DFT results

Task: estimate the LC-ωPBE-D3(BJ)/SMD//B3LYP-D4 result for the aqueous cleavage of the Si-N bond of Si(OH)3-NHSiH3 (a cluster model of silicon nitride) by H2O2 (keeping its O-O bond) (3 further explicit waters, etchant at 1 mol/L, associative path) (remark: this method missed its lab check; in ωB97M-V/SMD it lies below a neighboring minimum, so is no barrier from that side).
Answer: free energy of TS1 (Si–O formation with H transfer) relative to the isolated reactants at 25 °C 85.0 kJ/mol and free energy of the hydrogen-transfer transition state TS2 with respect to the isolated reactants at 25 °C 80.6 kJ/mol

Q: What does LC-ωPBE-D3(BJ)/SMD//B3LYP-D4 give for the reaction in water in which HO₂⁻ retains its O–O bond while cleaving the Mo–O bond of a MoO₂(OH)-OMoO₂OH cluster used to model MoO₃ (3 further explicit waters, etchant at 1 mol/L, a path on which the metal first binds the new group) (remark: this method missed its lab check; the vibrations don't confirm a saddle; includes the metal's uptake of water; the metal may hold too few waters; forms with a further bridge, which can be much lower, were left out)?
A: The Gibbs free energy of the first transition state (Mo-O bond formation) relative to the separated reactants at 25 °C is -69.7 kJ/mol and the Gibbs free energy of TS3 (Mo-O bond cleavage) relative to the separated reactants at 25 °C is -46.6 kJ/mol.

Q: What does ωB97M-V/C-PCM//B3LYP-D4 give for HF-mediated Ge–O bond scission in the GeO₂ model cluster Ge(OH)F₂-OGe(OH)₃ in water (3 further explicit waters, etchant at 1 mol/L, associative path) (remark: this method missed its lab check; in ωB97M-V/SMD it lies below a neighboring minimum, so is no barrier from that side)?
A: The free energy of TS1 (Ge–F formation with H transfer) relative to the isolated reactants at 25 °C is 17.0 kJ/mol, the G_rel of the 3rd TS (H transfer, T = 25 °C, zero at separated reactants) is -15.4 kJ/mol and the ΔG(TS4) vs. separated reactants (H transfer, 25 °C) is -0.2 kJ/mol.

Q: What does r2SCAN-D4/SMD//B3LYP-D4 give for the oxidative reaction of H₂O₂ with the Si–H bond of Si(GeH₃)(SiH₃)(OH)–H (a molecular model of SiGe) in aqueous medium (3 further explicit waters, etchant at 1 mol/L, multistep oxidation) (remark: this method missed its lab check; in ωB97M-V/SMD it lies below a neighboring minimum, so is no barrier from that side)?
A: The free energy of TS1 (Si–O formation with H transfer) relative to the isolated reactants at 25 °C is 56.0 kJ/mol.

Task: estimate the LC-ωPBE-D3(BJ)/SMD//B3LYP-D4 result for the aqueous cleavage of the Ge-N bond of Ge(OH)3-NHGe(OH)3 (a cluster model of the oxidised surface of a nitride of Ge) by H2O2 (keeping its O-O bond) (3 further explicit waters, etchant at 1 mol/L, associative path) (remark: this method missed its lab check; in ωB97M-V/SMD it lies below a neighboring minimum, so is no barrier from that side).
Answer: free energy of TS1 (Ge–O formation with H transfer) relative to the isolated reactants at 25 °C 50.3 kJ/mol

Q: What does PBE0-D3(BJ)/SMD//B3LYP-D4 give for the aqueous cleavage of the B-N bond of B(OH)2-NHB(NH2)2 (a cluster model of boron nitride) by water (3 further explicit waters, in pure water, associative path) (remark: this method missed its lab check; in ωB97M-V/SMD it lies below a neighboring minimum, so is no barrier from that side)?
A: The Gibbs free energy of the first transition state (B-O bond formation) relative to the separated reactants at 25 °C is 57.7 kJ/mol.

Task: estimate the ωB97M-V/C-PCM//B3LYP-D4 result for the aqueous cleavage of the Si-N bond of Si(NHSiH3)2F-NHSiH3 (a cluster model of silicon nitride) by water (helped by H3PO4) (3 further explicit waters, etchant at 1 mol/L, associative path) (remark: this method missed its lab check; the vibrations don't confirm a saddle).
Answer: Gibbs free energy of the first transition state (Si-O bond formation) relative to the separated reactants at 25 °C 47.0 kJ/mol

Task: estimate the DLPNO-CCSD(T)/CBS//B3LYP-D4 plus ωB97M-V/SMD solvation result for the aqueous oxidation of the Si-Si bond of SiHF2-SiH3 (a cluster model of silicon) by HO2⁻ (3 further explicit waters, etchant at 1 mol/L, multistep oxidation) (remark: this method missed its lab check; no saddle was found, so a constrained structure stands in for it; in ωB97M-V/SMD it lies below a neighboring minimum, so is no barrier from that side).
Answer: Gibbs free energy of the first transition state (Si-O bond formation) relative to the separated reactants at 25 °C 16.7 kJ/mol

Q: What does r2SCAN-D4/SMD//B3LYP-D4 give for the aqueous cleavage of the Si-Sn bond of SiF3-SnH3 (a cluster model of SiGeSn) by HF2⁻ (3 further explicit waters, etchant at 1 mol/L, associative path) (remark: this method missed its lab check; no saddle was found, so a constrained structure stands in for it)?
A: The Gibbs free energy of the first transition state (Si-F bond formation) relative to the separated reactants at 25 °C is 23.2 kJ/mol.

Task: estimate the ωB97M-V/SMD//B3LYP-D4 result for the aqueous cleavage of the Si-C bond of Si(OH)3-CH2OH (a cluster model of a low-k film, as made or after a plasma) by water (3 further explicit waters, in pure water, associative path) (remark: this method missed its lab check; in ωB97M-V/SMD it lies below a neighboring minimum, so is no barrier from that side).
Answer: free energy of TS1 with respect to the isolated reactants at 25 °C (Si–O formation with 2 H transfers) 84.3 kJ/mol

Task: estimate the ωB97M-V/SMD//B3LYP-D4 result for the cleavage of the B–O bond of [B(OH)F₂-OSiH₃]⁻ (a cluster model for borosilicate glass) by HF₂⁻ in water (3 further explicit waters, etchant at 1 mol/L, dissociative path) (remark: this method missed its lab check; in ωB97M-V/SMD it lies below a neighboring minimum, so is no barrier from that side; continuum solvation is poor at so high a charge).
Answer: Gibbs energy of the first transition state relative to the separated reactants (B-O breaks and H transfer, 25 °C) 84.8 kJ/mol

Q: What does ωB97M-V/SMD//B3LYP-D4 give for the aqueous cleavage of the Ge-Ge bond of GeH3-GeH3 (a cluster model of germanium) by water (3 further explicit waters, in pure water, direct path with no adduct) (remark: this method missed its lab check; no saddle was found, so a constrained structure stands in for it)?
A: The Gibbs free energy change from the isolated reactants to the first transition state, where the germanium–oxygen bond forms and the germanium–germanium bond breaks, at 25 °C is 165.8 kJ/mol.

Q: What does r2SCAN-D4/SMD//B3LYP-D4 give for the aqueous cleavage of the Si-O bond of SiF3-OB(OH)2 (a cluster model of borosilicate glass) by HF2⁻ (3 further explicit waters, etchant at 1 mol/L, associative path) (remark: this method missed its lab check; no saddle was found, so a constrained structure stands in for it)?
A: The Gibbs free energy of the first transition state (Si-F bond formation) relative to the separated reactants at 25 °C is 10.9 kJ/mol.

Q: What does ωB97M-V/C-PCM//B3LYP-D4 give for the aqueous cleavage of the Si-O bond of Si(NHSiH3)2(OH)-OSiH3 (a cluster model of silicon oxynitride) by water (3 further explicit waters, in pure water, associative path) (remark: this method missed its lab check; in ωB97M-V/SMD it lies below a neighboring minimum, so is no barrier from that side)?
A: The free energy of TS1 with respect to the isolated reactants at 25 °C (Si–O formation with 2 H transfers) is 92.1 kJ/mol and the ΔG(separated reactants → TS2) for Si–O bond cleavage with transfer of hydrogen at 25 °C is 95.1 kJ/mol.

Q: What does PBE0-D3(BJ)/SMD//B3LYP-D4 give for the scission by HF(aq) with CH3COOH(aq) of the Si–N bond in the Si(NH₂)₂F-NHSiH₃ cluster model of SiN_x (3 further explicit waters, etchant at 1 mol/L, its parts already together, associative path) (remark: this method missed its lab check; in ωB97M-V/SMD it lies below a neighboring minimum, so is no barrier from that side)?
A: The Gibbs free energy of the first transition state (Si-F bond formation) relative to the separated reactants at 25 °C is 9.3 kJ/mol, the free energy of the hydrogen-transfer transition state TS2 with respect to the isolated reactants at 25 °C is -55.7 kJ/mol and the ΔG(TS4) vs. separated reactants (H transfer, 25 °C) is -79.8 kJ/mol.

Task: estimate the ωB97M-V/C-PCM//B3LYP-D4 result for Si–O bond hydrolysis of the low-k SiCOH model cluster Si(CH₃)₂(OH)-OSiH₃ in liquid water (3 further explicit waters, in pure water, associative path) (remark: this method missed its lab check; in ωB97M-V/SMD it lies below a neighboring minimum, so is no barrier from that side).
Answer: free energy of TS1 with respect to the isolated reactants at 25 °C (Si–O formation with 2 H transfers) 127.1 kJ/mol and ΔG‡ of TS2 (Si–O scission with 2 H transfers, 25 °C) measured from the separated reactants 137.2 kJ/mol

Q: What does r2SCAN-D4/SMD//B3LYP-D4 give for Ge–H bond cleavage in the germanium cluster model Ge(GeH₃)F₂-H by HF₂⁻ in aqueous solution (3 further explicit waters, etchant at 1 mol/L, associative path) (remark: this method missed its lab check; no saddle was found, so a constrained structure stands in for it)?
A: The Gibbs free energy of the first transition state (Ge-F bond formation) relative to the separated reactants at 25 °C is 28.0 kJ/mol.

Q: What does PBE0-D3(BJ)/SMD//B3LYP-D4 give for Si–Si hydrolysis of Si(OH)₃-SiH₃ (silicon cluster model, aqueous, HF-assisted) (3 further explicit waters, etchant at 1 mol/L, associative path) (remark: this method missed its lab check; in ωB97M-V/SMD it lies below a neighboring minimum, so is no barrier from that side)?
A: The Gibbs free energy of the first transition state (Si-O bond formation) relative to the separated reactants at 25 °C is 74.4 kJ/mol.

Task: estimate the ωB97M-V/SMD//B3LYP-D4 result for the wet-etch step in which aqueous HF₂⁻ breaks the Si-H bond of SiGe (modeled as the cluster Si(GeH₃)F₂-H) (3 further explicit waters, etchant at 1 mol/L, associative path) (remark: this method missed its lab check; in ωB97M-V/SMD it lies below a neighboring minimum, so is no barrier from that side).
Answer: Gibbs free energy of the first transition state (Si-F bond formation) relative to the separated reactants at 25 °C 17.9 kJ/mol

Q: What does r2SCAN-D4/SMD//B3LYP-D4 give for aqueous-phase Si–O bond scission in the SiO₂ cluster model Si(OSiH₃)₂(OH)-OSiH₃ by CH3COOH (3 further explicit waters, etchant at 1 mol/L, associative path) (remark: this method missed its lab check; in ωB97M-V/SMD it lies below a neighboring minimum, so is no barrier from that side)?
A: The free energy of TS1 with respect to the isolated reactants at 25 °C (Si–O formation with 2 H transfers) is 61.9 kJ/mol and the free energy of the hydrogen-transfer transition state TS2 with respect to the isolated reactants at 25 °C is 62.7 kJ/mol.

Task: estimate the PBE0-D3(BJ)/SMD//B3LYP-D4 result for the breaking of the Ge–H bond in GeH₃-H by aqueous OH⁻ (3 further explicit waters, etchant at 1 mol/L, associative path) (remark: this method missed its lab check; in ωB97M-V/SMD it lies below a neighboring minimum, so is no barrier from that side).
Answer: Gibbs free energy of the first transition state (Ge-O bond formation) relative to the separated reactants at 25 °C 104.2 kJ/mol

Task: estimate the r2SCAN-D4/SMD//B3LYP-D4 result for the aqueous cleavage of the Ge-O bond of GeH3-OH by HF (3 further explicit waters, etchant at 1 mol/L, associative path) (remark: this method missed its lab check; in ωB97M-V/SMD it lies below a neighboring minimum, so is no barrier from that side).
Answer: free energy of TS1 with respect to the isolated reactants at 25 °C (Ge–F formation with 2 H transfers) 53.0 kJ/mol and ΔG‡ of TS2 (2 H transfers) measured from the separated reactants at 25 °C 51.8 kJ/mol

Task: estimate the ωB97M-V/SMD//B3LYP-D4 result for the aqueous reaction of H₃PO₄ with the In-silicate model cluster [In(OH)₃-OSi(OH)₃]⁻ to break the In-O bond (3 further explicit waters, etchant at 1 mol/L, a path on which the metal first binds the new group) (remark: this method missed its lab check; no saddle was found, so a constrained structure stands in for it; includes the metal's uptake of water; the metal may hold too few waters; forms with a further bridge, which can be much lower, were left out).
Answer: Gibbs free energy of the first transition state (In-O bond formation) relative to the separated reactants at 25 °C -31.5 kJ/mol

Q: What does r2SCAN-D4/SMD//B3LYP-D4 give for the acid hydrolysis of the Si–Cl bond in Si(SiH₃)₃–Cl (a cluster model of halogen-etched silicon) by H₃O⁺ in aqueous solution (3 further explicit waters, etchant at 1 mol/L, associative path) (remark: this method missed its lab check; in ωB97M-V/SMD it lies below a neighboring minimum, so is no barrier from that side; probably too high, as the hydronium must stay beside the bond)?
A: The Gibbs free energy of the first transition state (Si-O bond formation) relative to the separated reactants at 25 °C is 63.2 kJ/mol.

Task: estimate the PBE0-D3(BJ)/SMD//B3LYP-D4 result for the acid hydrolysis of the Si–F bond in SiH₂(SiH₃)–F (a cluster model of halogen-etched silicon) by H₃O⁺ in aqueous solution (3 further explicit waters, etchant at 1 mol/L, associative path) (remark: this method missed its lab check; no saddle was found, so a constrained structure stands in for it; probably too high, as the hydronium must stay beside the bond).
Answer: Gibbs free energy of the first transition state (Si-O bond formation) relative to the separated reactants at 25 °C 55.8 kJ/mol

Task: estimate the r2SCAN-D4/SMD//B3LYP-D4 result for the reaction Si(OH)₃-SiH₃ + H₃PO₄ (Si-Si cleavage, aqueous, Si cluster model) (3 further explicit waters, etchant at 1 mol/L, associative path) (remark: this method missed its lab check; in ωB97M-V/SMD it lies below a neighboring minimum, so is no barrier from that side; the vibrations don't confirm a saddle).
Answer: Gibbs free energy of the first transition state (Si-O bond formation) relative to the separated reactants at 25 °C 48.3 kJ/mol

Task: estimate the LC-ωPBE-D3(BJ)/SMD//B3LYP-D4 result for Si–O bond hydrolysis of the low-k SiCOH model cluster Si(CH₃)(OH)₂-OSiH₃ in liquid water (3 further explicit waters, in pure water, associative path) (remark: this method missed its lab check; in ωB97M-V/SMD it lies below a neighboring minimum, so is no barrier from that side).
Answer: free energy of TS1 with respect to the isolated reactants at 25 °C (Si–O formation with 2 H transfers) 101.8 kJ/mol and ΔG(separated reactants → TS2) for Si–O bond cleavage with transfer of hydrogen at 25 °C 101.3 kJ/mol

Q: What does ωB97M-V/C-PCM//B3LYP-D4 give for the aqueous cleavage of the B-O bond of B(OH)2-OH by H2O2 (keeping its O-O bond) (3 further explicit waters, etchant at 1 mol/L, associative path) (remark: this method missed its lab check; in ωB97M-V/SMD it lies below a neighboring minimum, so is no barrier from that side)?
A: The free energy of TS1 (B–O formation with H transfer) relative to the isolated reactants at 25 °C is 60.6 kJ/mol and the free energy of the hydrogen-transfer transition state TS2 with respect to the isolated reactants at 25 °C is 54.9 kJ/mol.

Q: What does ωB97M-V/SMD//B3LYP-D4 give for the aqueous cleavage of the Si-Si bond of Si(SiH3)2F-SiH3 (a cluster model of silicon) by F⁻ (3 further explicit waters, etchant at 1 mol/L, associative path) (remark: this method missed its lab check; no saddle was found, so a constrained structure stands in for it)?
A: The Gibbs free energy of the first transition state (Si-F bond formation) relative to the separated reactants at 25 °C is 32.1 kJ/mol and the ΔG_TS2 (Si-Si breaking, T = 25 °C, relative to the free reactants) is 62.6 kJ/mol.

Q: What does ωB97M-V/C-PCM//B3LYP-D4 give for the aqueous cleavage of the Si-Cl bond of Si(SiH3)3-Cl (a cluster model of silicon after a halogen's etch) by water (3 further explicit waters, in pure water, associative path) (remark: this method missed its lab check; no saddle was found, so a constrained structure stands in for it)?
A: The Gibbs free energy of the first transition state (Si-O bond formation) relative to the separated reactants at 25 °C is 28.7 kJ/mol.

Task: estimate the LC-ωPBE-D3(BJ)/SMD//B3LYP-D4 result for the aqueous cleavage of the Si-H bond of Si-H at a corner of a ten-atom cage cut from silicon and capped with H, as on a (111) face (a cluster model of silicon) by water (3 further explicit waters, in pure water, associative path) (remark: this method missed its lab check; in ωB97M-V/SMD it lies below a neighboring minimum, so is no barrier from that side).
Answer: free energy of TS1 with respect to the isolated reactants at 25 °C (Si–O formation with 2 H transfers) 120.5 kJ/mol

Q: What does LC-ωPBE-D3(BJ)/SMD//B3LYP-D4 give for the aqueous cleavage of the Hf-O bond of Hf(OH)3-OAl(OH)2(H2O) (a cluster model of doped or mixed HfO2) by H3PO4 (3 further explicit waters, etchant at 1 mol/L, a path on which the metal first binds the new group) (remark: this method missed its lab check; no saddle was found, so a constrained structure stands in for it; in ωB97M-V/SMD it lies below a neighboring minimum, so is no barrier from that side; includes the metal's uptake of water; the metal may hold too few waters; forms with a further bridge, which can be much lower, were left out)?
A: The Gibbs free energy of the first transition state (Hf-O bond formation) relative to the separated reactants at 25 °C is -45.9 kJ/mol.